Mn3Fe4(11-20) slab (R3m), 6.1 Å film by r²SCAN (remark: not the ground state) -> net magnetization 3.35 μ_B/atom
trirutile WV2O6 by HSE12s -> net magnetization 0.44 μ_B/atom
V2Mn3Al (P4/mmm) by r2SCAN+rVV10 (remark: doubtful) -> net magnetization 0.69 μ_B/atom
VTaO4(010) slab (P2_1/c), 9.4 Å film by LDA -> net magnetization 0.33 μ_B/atom
beta-YF3-type gadolinium(III) fluoride(100) slab, 9.8 Å film by GGA-PBEsol -> net magnetization 1.75 μ_B/atom
iron cyanamide(11-20) slab (P6_3/mmc), 4.6 Å film by r²SCAN (remark: not the ground state) -> net magnetization 1.00 μ_B/atom
CoPd2Ni5(001) slab (Immm), 22.5 Å film by r²SCAN -> net magnetization 0.78 μ_B/atom
Mn2Zr2CGe2(100) slab (I4/mmm), 7.6 Å film by HSE -> net magnetization 1.06 μ_B/atom
Co10InRh3Ni2 (Pm) by HSE -> net magnetization 1.45 μ_B/atom
NiTeO4(110) slab (Imma), 6.4 Å film by HSE (remark: not the ground state) -> net magnetization 0.11 μ_B/atom
ordered Ba1.5Sr0.5CuSi2O7 (Cm) by AM05+U -> net magnetization 0.08 μ_B/atom
FeRu2Ni2Cu (C2) by rVV10 (remark: not the ground state) -> net magnetization 0.25 μ_B/atom
FeCo3Pt2Ni6 (Immm) by GGA-PBEsol -> net magnetization 1.05 μ_B/atom
RbHoS2 (R-3m) by r²SCAN (remark: not the ground state) -> net magnetization 1.00 μ_B/atom
ScVO3 (R3c) by HSE -> net magnetization 0.40 μ_B/atom
Mo3MnGa2C2(11-20) slab (P3m1), 6.0 Å film by r²SCAN -> net magnetization 0.51 μ_B/atom